{"compound": "isolated Mo atom on defective free-standing ML 1H-WS2 (one V_S, upper S sublayer)", "system": "landing site when arriving from above", "method": "r²SCAN+rVV10", "remark": "this method missed its lab check", "height above the mid-plane of the sheet [Å]": 1.98}